Calculated properties

1. an O vacancy near the interface of amorphous Al2O3 on amorphous In3GaZn2O8, 0.4 Å into the amorphous Al2O3 from interface 1, at a site bonded to 3 Al: HISS (remark: one site in one model; one charge is only metastable; the same calculation in HSE06 missed its lab check) (+1/0) charge transition level above the VBM of amorphous In$_3$GaZn$_2$O$_8$ 3.44 eV
2. defect complex of an oxygen vacancy and an added nitrogen atom near the a-HfO$_2$/a-In$_3$GaZn$_2$O$_8$ heterointerface, 0.5 Å into the amorphous In3GaZn2O8 from interface 1: HSE06 (remark: one site in one model; a metastable level; the glass itself may hold the carrier; includes a wider rearrangement of the stack; this method missed its lab check) (+3/+2) charge transition level above the VBM of amorphous In$_3$GaZn$_2$O$_8$ 1.65 eV, (+2/+1) charge transition level above the VBM of amorphous In$_3$GaZn$_2$O$_8$ 1.54 eV